r2SCAN+rVV10 run on one Ir atom on free-standing monolayer 1T-PtSe2 with two Se vacancies, one in each face and as close as they can be, at its deepest site (remark: a lower state that displaces an atom of the sheet isn't counted) finished: distance from the sheet's mid-plane = 0.78 Å, Bader charge of Ir = 0.16 e, Hirshfeld moment of Ir = 0.04 μB, net spin moment = 1 μB, shortest Ir-Se distance = 2.34 Å, shortest Ir-Pt distance = 2.68 Å